When the gas-phase abstraction Rh(EtCp)(CO)2 + O → Rh(cyclo[C(CHCH3)CHCHCHCH])(CO)2 + OH is calculated with transition-state theory with Eckart tunneling on PBE0-D3(BJ)//ωB97X-D3(BJ) (remark: not checked against measurements; overstated, as the saddle lies below the reactants), the log10 k at 100 °C (high-pressure limit, k in cm³ molecule⁻¹ s⁻¹) is -9.2, the log10 k at 200 °C (high-pressure limit, k in cm³ molecule⁻¹ s⁻¹) is -9.2, the log10 k at 300 °C (high-pressure limit, k in cm³ molecule⁻¹ s⁻¹) is -9.2 and the log10 k at 400 °C (high-pressure limit, k in cm³ molecule⁻¹ s⁻¹) is -9.3.
We ran transition-state theory with Eckart tunneling on r2SCAN-D4//ωB97X-D3(BJ) on the gas-phase protolysis Rh(EtCp)(chd) + HCOOH → Rh(HCOO)(chd) + EtCpH (EtCpH: 1-ethylcyclopentadiene, chd: 1,3-cyclohexadiene) (remark: the same calculation in ωB97M-V missed its lab check on rates) and found that its log10 k at 100 °C (high-pressure limit, k in cm³ molecule⁻¹ s⁻¹) is -27.4, its log10 k at 200 °C (high-pressure limit, k in cm³ molecule⁻¹ s⁻¹) is -24.8, its log10 k at 300 °C (high-pressure limit, k in cm³ molecule⁻¹ s⁻¹) is -23.0 and its log10 k at 400 °C (high-pressure limit, k in cm³ molecule⁻¹ s⁻¹) is -21.7.
We ran transition-state theory with Eckart tunneling on CCSD(T)//ωB97X-D3(BJ) on the bimolecular oxidative-addition reaction between Rh(CH2CHCH2)(CO)(g) and N2H4(g) producing Rh(CH2CHCH2)(NH2)2(CO)(g) (remark: the same calculation in ωB97M-V missed its lab check on rates; spin-contaminated; may be far slower at low pressure; its basis overbinds saddles with such heavy atoms, so the barrier is probably too low) and found that its log10 k at 100 °C (high-pressure limit, k in cm³ molecule⁻¹ s⁻¹) is -20.3, its log10 k at 200 °C (high-pressure limit, k in cm³ molecule⁻¹ s⁻¹) is -19.1, its log10 k at 300 °C (high-pressure limit, k in cm³ molecule⁻¹ s⁻¹) is -18.3 and its log10 k at 400 °C (high-pressure limit, k in cm³ molecule⁻¹ s⁻¹) is -17.6.
We ran transition-state theory with Eckart tunneling on PBE0-D3(BJ)//ωB97X-D3(BJ) on the gas-phase reaction Nb(OH)F4 + H2O → Nb(OH)2F3 + HF (remark: the same calculation in ωB97M-V missed its lab check on rates) and found that its log10 k at 100 °C (high-pressure limit, k in cm³ molecule⁻¹ s⁻¹) is -15.1, its log10 k at 200 °C (high-pressure limit, k in cm³ molecule⁻¹ s⁻¹) is -14.8, its log10 k at 300 °C (high-pressure limit, k in cm³ molecule⁻¹ s⁻¹) is -14.6 and its log10 k at 400 °C (high-pressure limit, k in cm³ molecule⁻¹ s⁻¹) is -14.4.
When the gas-phase reaction between MoO2Br2 and HCOOH yielding the addition product MoO(HCOO)(OH)Br2 is calculated with transition-state theory with Eckart tunneling on ωB97M-V//ωB97X-D3(BJ) (remark: not checked against measurements; may be far slower at low pressure), the log10 k at 100 °C (high-pressure limit, k in cm³ molecule⁻¹ s⁻¹) is -18.0, the log10 k at 200 °C (high-pressure limit, k in cm³ molecule⁻¹ s⁻¹) is -17.4, the log10 k at 300 °C (high-pressure limit, k in cm³ molecule⁻¹ s⁻¹) is -16.9 and the log10 k at 400 °C (high-pressure limit, k in cm³ molecule⁻¹ s⁻¹) is -16.6.
When the gas-phase ligand-exchange reaction RuCl4 + GeH4 → RuHCl3 + GeH3Cl is calculated with transition-state theory with Eckart tunneling on PBE0-D3(BJ)//ωB97X-D3(BJ) (remark: not checked against measurements; a ground state's spin is unsure; spin-contaminated), the log10 k at 100 °C (high-pressure limit, k in cm³ molecule⁻¹ s⁻¹) is -20.4, the log10 k at 200 °C (high-pressure limit, k in cm³ molecule⁻¹ s⁻¹) is -18.7, the log10 k at 300 °C (high-pressure limit, k in cm³ molecule⁻¹ s⁻¹) is -17.7 and the log10 k at 400 °C (high-pressure limit, k in cm³ molecule⁻¹ s⁻¹) is -16.9.
When the gas-phase reaction SiH(CH3)(NH2)2 + NH3 → SiH(NH2)3 + CH4 is calculated with transition-state theory with Eckart tunneling on PBE0-D3(BJ)//ωB97X-D3(BJ) (remark: the same calculation in ωB97M-V missed its lab check on rates), the log10 k at 100 °C (high-pressure limit, k in cm³ molecule⁻¹ s⁻¹) is -36.1, the log10 k at 200 °C (high-pressure limit, k in cm³ molecule⁻¹ s⁻¹) is -31.7, the log10 k at 300 °C (high-pressure limit, k in cm³ molecule⁻¹ s⁻¹) is -28.7 and the log10 k at 400 °C (high-pressure limit, k in cm³ molecule⁻¹ s⁻¹) is -26.6.
We ran transition-state theory with Eckart tunneling on r2SCAN-D4//ωB97X-D3(BJ) on the gas-phase protolysis Al(CH3CH(CH3)O)(CH3)2 + CH3OH → Al(CH3CH(CH3)O)(CH3O)(CH3) + CH4 (remark: the same calculation in ωB97M-V missed its lab check on rates; overstated, as the saddle lies below the reactants) and found that its log10 k at 100 °C (high-pressure limit, k in cm³ molecule⁻¹ s⁻¹) is -11.2, its log10 k at 200 °C (high-pressure limit, k in cm³ molecule⁻¹ s⁻¹) is -12.0, its log10 k at 300 °C (high-pressure limit, k in cm³ molecule⁻¹ s⁻¹) is -12.5 and its log10 k at 400 °C (high-pressure limit, k in cm³ molecule⁻¹ s⁻¹) is -12.9.